Formula	System	Theory	Remark	Result
clean InN(0001) 2x2, In adatom model	neutral As atom on N's site, lateral cell area of 1.30 nm²	r2SCAN+rVV10	-	mean length of the As atom's bonds to the host (in the second atomic layer) 2.58 Å; mean length of the As atom's bonds to the host (in the sixth atomic layer) 2.49 Å
AlN(0001) under H coverage	neutral As atom on N's site, H on 75% of the outermost-layer atoms, 1.00 nm² cell	r2SCAN+rVV10	includes a rearrangement of the surface	mean length of the As atom's bonds to the host (in the second atomic layer) 2.36 Å; mean length of the As atom's bonds to the host (in the fourth atomic layer) 2.33 Å